{"formula": "β-Ga₂O₃", "sg": "C2/m, no. 12", "case": "Sr_Ga defect, Wyckoff letter i, multiplicity 4, bonded to 6 O, mean bond length 2.00 Å", "xc": "DD-RSH-CAM", "remark": "a lower state may be missing; the host's gap may be too wide; this method missed its lab check", "E(-1/0) - E_VBM [eV]": 2.09, "E_CBM - E(-1/0) [eV]": 3.66}
{"formula": "Y on Se's site in free-standing monolayer 2H-MoSe2", "xc": "r²SCAN+rVV10", "remark": "such values missed their lab check", "E(0/+1) - E_VBM [eV]": 0.33, "E_CBM - E(0/+1) [eV]": 1.24, "(+1/0) charge transition level relative to the vacuum level [eV]": -5.25, "E(-1/0) - E_VBM [eV]": 1.28, "E_CBM - E(-1/0) [eV]": 0.29, "(0/-1) charge transition level relative to the vacuum level [eV]": -4.30}